Computed values

With GGA-PBE, we obtain for the (110) surface of α′-CoFe (9.9 Å film) a density of states within about 0.2 eV of the Fermi energy of 0.588 states/eV per atom, a DOS spin polarization near EF of -51.46 % and a maximum atom-resolved spin moment of 2.922 μ_B.
Calculations on the (110) surface of Li3Au in No. 225 (8.8 Å film) with GGA-PBEsol yield a density of states within about 0.2 eV of the Fermi energy of 0.390 states/eV per atom.